Simulation summary

r²SCAN run on Cs2NiH4 in I4/mmm, (100) surface, 15.2 Å film finished: IP = 2.93 eV
r²SCAN run on YSiTe3, sheet finished: IP = 5.99 eV
HSE06+D3 run on AsS2 in #5, 2D slab, 3 layers finished: IP = 6.21 eV
HSE run on NaGdSe2(11-20) in #166, 4.1 Å film finished: IP = 5.92 eV
r²SCAN run on Cs2LiSb(010) in #63, 8.7 Å film finished: IP = 1.39 eV
HSE run on Tl2CdGeS4(100) in #121, 7.7 Å film finished: IP = 6.68 eV
r2SCAN+D3(BJ) run on Pt3TeSe5 in #146, 2D slab, 2 layers (remark: doubtful) finished: IP = 5.34 eV
HSE run on SrZnBiH in P3m1, (11-20) surface, 13.5 Å film finished: IP = 4.52 eV
HSEsol run on CaPb2O2Cl2, In_{Pb} defect in a sheet, 1 in 10 (remark: doubtful) finished: IP = 5.75 eV
r²SCAN run on hexagonal K3Bi(0001) in #194, 16.3 Å film finished: IP = 2.39 eV
DFT-LDA run on CaMg2AsSb(11-20) in #156, 9.0 Å film finished: IP = 4.65 eV
N12-SX run on Hf3ZrS8 in R-3m, sheet, 1 layer finished: IP = 6.98 eV